DFT results

tin monosulfide, ultrathin sheet; PBE+SOC; ionization energy 4.61 eV